r2SCAN meta-GGA gives FeRh4Al5 (space group P4/mmm) (remark: the magnetic order is undecided) a maximum local magnetic moment of 0.40 μ_B, a magnetization of 0.00 T, a magnitude of the spin polarization at the Fermi level of 0.00 % and a ferromagnetic stabilization energy relative to the lowest competing magnetic order of 0.0 meV per magnetic atom. r2SCAN meta-GGA gives the (015) facet of orthorhombic Fe4 Mn1 (space group #69) a WF of 3.7 eV. r2SCAN meta-GGA predicts that rhombohedral Hg1 O2 Sr1 (space group #166) has a G-modulus of 14 GPa and a modulus of elasticity in tension of 38 GPa. r2SCAN meta-GGA gives the (10-1) facet of monoclinic Fe1 Mg2 Nd1 O6 (space group #7) (remark: may be polar) a surface energy of 1.5 J/m². HSE06 hybrid DFT gives hexagonal lithium zinc antimonide (space group #186) a calculated energy gap of 1.0 eV. r2SCAN meta-GGA gives MgAl10O16 (space group P2/m) an enthalpy of formation of -3.2 eV/atom. r2SCAN meta-GGA predicts that the (001) facet of C54 titanium digermanide (space group #70) has a WF of 4.2 eV. r2SCAN meta-GGA gives cubic Co1 Ti2 (space group #227) a maximum local magnetic moment of 0.83 μ_B, a magnetization of 0.00 T, a magnitude of the spin polarization at the Fermi level of 0.00 % and a ferromagnetic stabilization energy relative to the lowest competing magnetic order of -14 meV per magnetic atom.